{"compound": "hexagonal AuSb", "space_group": "#194", "system": "spin-orbit: if heavy", "method": "Ziman's formula (on r2SCAN's electron-phonon coupling, with PBEsol's spin-orbit correction)", "rise of the phonon-limited resistivity with temperature at 300 K in r2SCAN, with any correction for spin-orbit coupling [% per K]": 0.340}
{"compound": "orthorhombic Hf₃CSb", "space_group": "#63", "system": "(150) slab", "method": "r²SCAN", "surface energy [J/m2]": 1.64}
{"compound": "tetragonal ordered ZnTe₀.₈Se₀.₂", "space_group": "#82", "system": "temperature: 300", "method": "Boltzmann equation in r2SCAN", "mean lattice thermal conductivity at 300 K by the Boltzmann equation in r2SCAN [W/(m K)]": 11.44, "lattice thermal conductivity in r2SCAN at 300 K in the worst direction [W/(m K)]": 11.2, "ratio of the best direction's lattice thermal conductivity to the worst's at 300 K by the Boltzmann equation in r2SCAN": 1.03, "mean width of the phonons, as a share of their frequency, at 300 K by the Boltzmann equation in r2SCAN [%]": 0.88, "share of the lattice thermal conductivity that is tunnelling between modes at 300 K by the Boltzmann equation in r2SCAN [%]": 1.11}
{"compound": "monoclinic Mn₅O₈", "space_group": "#12", "method": "Boltzmann equation in the hybrid HSE06", "share of the lattice thermal conductivity that is tunnelling between modes in HSE06 at 300 K [%]": 2.53, "mean width of the phonons, as a share of their frequency, in HSE06 at 300 K [%]": 1.1}
{"compound": "TlBiS2", "space_group": "R-3m", "method": "HSE06", "calculated least direct gap [eV]": 0.93, "measured": "band gap = 0.4 eV"}
{"compound": "rhombohedral IrNi₃Y₂", "space_group": "#166", "system": "(202̄5) slab, spin polarisation off", "method": "PBEsol", "surface energy [J/m2]": 1.89}
{"compound": "chalcopyrite SnMgAs₂", "method": "r²SCAN", "lattice thermal conductivity along a at 300 K by the Boltzmann equation in r2SCAN [W/(m K)]": 13.71, "lattice thermal conductivity along b at 300 K by the Boltzmann equation in r2SCAN [W/(m K)]": 13.71, "lattice thermal conductivity along c at 300 K by the Boltzmann equation in r2SCAN [W/(m K)]": 14.47, "free path beyond which half of the heat is carried at 300 K by the Boltzmann equation in r2SCAN [nm]": 293.0, "mean lattice thermal conductivity with one isotope of each element at 300 K by the Boltzmann equation in r2SCAN [W/(m K)]": 14.25, "share of the heat-carrying phonons' scattering that is by four-phonon collisions at 300 K by the Boltzmann equation in r2SCAN [%]": 10.0}
{"compound": "W3NiB3", "space_group": "Cmcm", "method": "r²SCAN", "volume [Å³/atom]": 10.3}
{"compound": "LaYAl4", "space_group": "F-43m", "method": "phonons alone in r2SCAN, at 300 K", "mean free path of electrons at 300 K in r2SCAN, with any correction for spin-orbit coupling [nm]": 3.3, "phonon-limited resistivity at 300 K in r2SCAN, with any correction for spin-orbit coupling [μΩ cm]": 68.35}
{"compound": "Cu2ZnSiSe2S2", "space_group": "C2", "method": "HSE06+D3", "calculated band gap [eV]": 2.24}
{"compound": "BiZrO4", "space_group": "P-1", "method": "r2SCAN+rVV10", "net magnetic moment [μB/atom]": 0.00}
{"compound": "BaCuScS3", "space_group": "Cmcm", "method": "HSE06", "formation energy [eV/atom]": -1.84}
{"compound": "LaFeRhSi2", "space_group": "P4/nmm", "system": "no spin", "method": "r²SCAN", "formation energy [eV/atom]": -0.78}
{"compound": "tetragonal BeZnTe₂", "space_group": "#115", "method": "r²SCAN", "density [g/cm³]": 5.34, "energy above competing phases [meV/atom]": 19}
{"compound": "cubic indium germanate", "method": "HSE06", "calculated least direct gap [eV]": 3.09, "measured": "In2Ge2O7 (C2/m): band gap = 4.43 eV"}
{"compound": "monoclinic K₅Sb₂P₂", "space_group": "#12", "system": "(100) slab", "method": "r²SCAN", "surface energy [J/m2]": 0.21}